Simulation summary

Task: estimate the r2SCAN+rVV10 result for tetragonal CuIn<sub>5</sub>Te<sub>8</sub> (copper indium telluride) (space group P-4, no. 81).
Answer: bulk modulus 31 GPa

Q: What does r²SCAN give for trigonal Ti<sub>6</sub>Sn<sub>2</sub>N (titanium tin nitride) (space group P-3m1, no. 164)?
A: The bulk modulus is 131 GPa.